Computed values

1. low-density amorphous structure of InGaZnO4 at 5.24 grams per cubic centimetre, Zn atom (bonded to 4 O; 3.42 Å from the defect) at interstitial H (charge +1; as a hydroxyl; nearest metals Zn at 2.4 Å, In at 2.6 Å, In at 2.9 Å, In at 3.1 Å and Ga at 3.2 Å): LAK on r2SCAN geometries (remark: such values missed their lab check; a learned potential made the glass; the sign means little, as η is near 1) C_Q(⁶⁷Zn) -13.8 MHz
2. elementary step AlCl2* + * → AlCl* + Cl* on Co(0001): harmonic transition-state theory on rev-vdW-DF2 (remark: this method missed its lab check on barriers) lg(k_fwd/s⁻¹) at 200 °C 12.0, lg(k_fwd/s⁻¹) at 300 °C 12.0, lg(k_fwd/s⁻¹) at 400 °C 12.0, lg(k_rev/s⁻¹) at 300 °C, site-normalised, unit coverages 9.7
3. O-precovered Ru(0001) (0.25 ML, hcp sites, 2×2), C atom (in C10H9Ru; bonded to 2 C and Ru, and to 3 Ru of the surface) of the adsorbed product of the step RuCp2 → C10H9Ru* + H* (RuCp2 dissociates at a C-H bond of a ring), coverage = 0.99/nm2: PBEsol ΔSCF on r2SCAN+rVV10 geometries (remark: not checked against measurements; the product may have lower forms) C 1s core-level shift relative to C bonded to H, 2 C and Ru in gas-phase RuCp2 (adsorbate-free surface's work function added) -0.34 eV
4. gas-phase formation of Hf(SiH3)Cl3 and SiH3Cl from HfCl4 and Si2H6 by silylation: r2SCAN-D4//ωB97X-D3(BJ) (remark: not checked against measurements) ΔH‡(298 K) relative to separated reactants on the singlet surface 149.4 kJ/mol
5. 5-cation-layer free-standing (111) slab of cubic P-43m HfO2, surface loading of 1 HF for every 44 Å² of each face: r2SCAN+rVV10 (remark: not checked against measurements; the film left that phase as it relaxed, and what it became depends on the search) half the slab's total excess 2D stress along the 7.16 Å lattice vector (tensile positive) 3.54 N/m, surface excess stress per side of the slab, at right angles to the 7.16 Å cell axis (negative if compressive) 1.19 N/m, absolute excess shear stress per surface along the 7.16 Å lattice vector 0.61 N/m
6. diamond cubic Si, substitutional Ga next to Fe at an interstitial site (Ga_Si–Fe_i), charge 0, spin 3/2, about C3v symmetry, nucleus: Si with 4 Si at 2.35 to 2.36 Å, 4.58 Å from the atom with the most spin, mean of 3 alike: r2SCAN on HSE06 geometries (remark: the isotropic part lacks core polarization) isotropic part of the ²⁹Si hyperfine tensor -3.12 MHz, axial spin-dipolar term b of the ²⁹Si A-tensor (A∥ = a_iso + 2b) -0.41 MHz
7. gaseous SbEtCl2⁺, doublet, cation of: dichloro(ethyl)antimony: ωB97X-D3(BJ) zero-point energy E_ZP 1.835 eV
8. dipolar dissociation (DD) channel e⁻ + SeO2Br → Br⁻ + [SeO2]⁺ + e⁻ (gas phase): PBE0-D3(BJ)//ωB97X-D3(BJ) (remark: not checked against measurements) thermochemical threshold at 0 K 8.70 eV
9. gaseous HfCl2(OEt)⁻, anion of: dichloro(ethoxo)hafnium: ωB97M-V//ωB97X-D3(BJ) spin multiplicity of the lowest electronic state 1
10. a shorted capacitor of tetragonal (P4mm) PbTiO3 (001) between RuO2-ended SrRuO3(001) electrodes, 17 cation planes thick, ending in PbO, cubic perovskite SrRuO3 strained to fit the film, abrupt single-domain model, with Sr in place of all the outermost cations at its top interface, polarized away from the top interface, planes counted from the interface that the polarization points away from: r2SCAN+rVV10 (remark: not checked against measurements) polar cation–anion offset (out of plane, cation plane no. 7) 0.23 Å, polar cation–anion offset (out of plane, cation plane no. 8) 0.20 Å, polar cation–anion offset (out of plane, cation plane no. 9) 0.23 Å, polar cation–anion offset (out of plane, cation plane no. 10) 0.19 Å, polar cation–anion offset (out of plane, cation plane no. 11) 0.23 Å, polar cation–anion offset (out of plane, cation plane no. 12) 0.20 Å
11. bare Cu(111), surface Cu atom (bonded to 9 Cu, and to O of the adsorbate; 0.1 Å above the adsorbate-free surface's top heavy atom) beside intact adsorbed iPrOH, coverage 1.14 per nm²: r2SCAN+rVV10 Cu-Cu bond length (min) 2.53 Å, Cu-Cu bond length (max) 2.56 Å, Cu–O(ads) bond length 2.18 Å
12. Mn-decorated Σ5 (310)[001] symmetric tilt grain boundary in bcc Mo, on Mo sites, solute coverage 3.19 atoms/nm²: LDA + Landauer transport (remark: the same calculation in r2SCAN missed its lab check on pure metals' clean boundaries; the functionals differ widely on the added resistance; what a magnetic solute adds depends strongly on the functional; the functionals differ on the solute's moment; may not be converged) spin-up resistance-area product 1.49 fΩ m², spin-down resistance-area product 1.23 fΩ m²
13. transition state 2 of the aqueous-phase SiH2(GeH3)-GeH3 + HF reaction (Si–Ge scission, cluster model of SiGe), 3 further explicit waters, etchant at 1 mol/L, associative path; at this point: Si-Ge breaks: ωB97M-V/SMD//B3LYP-D4 bond order (Wiberg) of the Si–Ge linkage to the departing fragment 0.45, IAO charge on the central Si atom 0.78 e, IAO-derived partial atomic charge on the Ge being displaced -0.23 e
14. amorphous In-Zn oxide (In:Zn = 1:1), O atom (bonded to 3 In and 1 Zn; to 3 In without the defect; 2.57 Å from the defect) at interstitial H (charge -1; as H on metal; nearest metals In at 1.8 Å, In at 2.0 Å, In at 2.9 Å, In at 2.9 Å and In at 3.0 Å): HSE06 on r2SCAN geometries (remark: such values missed their lab check; a learned potential made the glass; usually not the lowest form at this charge) C_Q (e²qQ/h) of ¹⁷O 2.32 MHz
15. Co + Ta system (two neutral atoms in free space), lowest-energy electronic solution found, classical scattering integral over the repulsive part of the pair potential, energy as E_CM: scalar-relativistic ωB97M-V (remark: not checked against measurements) cross section for momentum transfer at an energy of 100 eV 3.86 Å², cross section for momentum transfer at an energy of 300 eV 2.58 Å², cross section for momentum transfer at an energy of 1000 eV 1.53 Å², cross section for momentum transfer at an energy of 3000 eV 0.859 Å²
16. a-InZnO (In:Zn = 1:5), O atom (neighbours In at 2.18 Å (which has 6 O), Zn at 2.18 Å (4 O), Zn at 2.20 Å (5 O), In at 2.31 Å (5 O), In at 2.34 Å (6 O); H at 2.30 Å; 2.3 Å from the defect) at interstitial H (charge 0; as H on metal; nearest metals Zn at 1.7 Å, Zn at 2.2 Å, Zn at 2.6 Å, In at 2.6 Å and Zn at 2.6 Å): LAK on r2SCAN geometries (remark: a learned potential made the glass; this form is never the stable one in HSE06) ¹⁷O Fermi contact term -54.2 MHz, principal value of A(¹⁷O) with the smallest magnitude -32.1 MHz, principal value of A(¹⁷O) with the second-largest magnitude -32.3 MHz, oxygen-17 principal hyperfine parameter A of largest magnitude -98.3 MHz
17. reaction SiH2SiH2* → 2 SiH2* on Si-terminated C54-TiSi2(111): harmonic transition-state theory on RPBE//rev-vdW-DF2 (remark: the saddle has no imaginary mode on a rigid slab) lg(k_fwd/s⁻¹) at 200 °C 8.8, lg(k_fwd/s⁻¹) at 300 °C 9.4, lg(k_fwd/s⁻¹) at 400 °C 9.9, lg(k_rev/s⁻¹) at 300 °C, site-normalised, unit coverages 7.6
18. periclase (MgO), F at an interstitial site (F_i), at the chemical-potential limit giving the lowest formation energy, Δμ(F) = -3.34 eV (elemental reference): r2SCAN with HSE06 band edges (remark: a lower state may be missing; the guest may have taken a host atom's site; not checked against measurements) energy of formation for net charge +1 with the electron chemical potential at the VBM 2.19 eV
19. m-ZrO2(-111) hydroxylated with 4.5 bridging OH nm⁻², reaction [C4H10O3P]H* + HfCl4 → [C4H10O3P]HfCl3* + HCl at a full inhibitor layer of butylphosphonic acid (bound by BuPO3H2 + OH* → PC4H10O3* + H2O; 4.5 per nm²), 1.33 nm² supercell, gas pressure 10 Pa: transition-state theory on HSE06-D3(BJ)//r2SCAN+rVV10 (remark: not checked against measurements; a chelated product may be lower; an unconfirmed saddle; the reference layer relaxed to a lower form; with estimated vibrations) base-10 logarithm of the per-site net rate in s⁻¹ at 150 °C, assuming no competing reactions -5.1, base-10 logarithm of the per-site net rate in s⁻¹ at 250 °C, assuming no competing reactions -1.8, base-10 logarithm of the per-site net rate in s⁻¹ at 350 °C, assuming no competing reactions -1.0
20. Sn(OH)3-NHSn(OH)3 + HF/H3O⁺ reaction (aq, Sn–N cleavage, cluster model of oxidized Sn nitride surface), 3 additional explicit water molecules, 1 M preassociated etchant, incoming ligand binds to the metal first: ωB97M-V/C-PCM//B3LYP-D4 (remark: this method missed its lab check; the metal has fewer neighbors than in many solids, so may react far more easily than its film; the metal may hold too few waters; ωB97M-V's barriers on metals are below measured ones; forms with a further bridge, which can be much lower, were left out) overall free-energy barrier ΔG‡ (25 °C, largest climb from the reactants or any earlier minimum) 86.1 kJ/mol, log10(k_Eyring/s⁻¹) per bond at 25 °C with 1 mol/L pre-associated etchant -2.3
21. wz-GaN with a cation-site Gd concentration of 16.7%, (0001) thin film under +1% biaxial strain, one quasirandom Ga40Gd8N48 supercell: r²SCAN (remark: the same calculation in HSE06 missed its lab check; 4f levels left out) calculated band gap (counting any defect levels) 2.14 eV
22. 3C-SiC (F-43m), La on C's site, in the growth that favours it most, with chemical potentials relative to the elements of -1.03 eV for La and -0.01 eV for C: r2SCAN with HSE06 band edges (remark: not converged with the cell's size; an unsure finite-size correction; not checked against measurements) energy of formation for net charge +4 with the electron chemical potential at the VBM 7.60 eV, energy of formation for net charge +3 with the electron chemical potential at the VBM 8.06 eV, energy of formation for net charge +2 with the electron chemical potential at the VBM 9.07 eV, formation energy (E_F = E_g/2) 11.30 eV
23. F-43m 3C-SiC with 1.56% As occupancy of the C site (7.6×10²⁰ cm⁻³), neutral dopants in a periodic supercell, undoped r2SCAN lattice parameters, without SOC: LAK on r2SCAN geometries (remark: not checked against measurements) height of the Fermi level above the conduction band bottom in the undoped crystal with the same free-electron density and a uniform neutralising background 0.411 eV
24. the gas-phase dissociative electron attachment e⁻ + Ta(SH)5 → Ta(SH)4⁻ + SH: r2SCAN-D4//ωB97X-D3(BJ) (remark: not checked against measurements; a ground state's spin is unsure) thermochemical threshold at 0 K 1.24 eV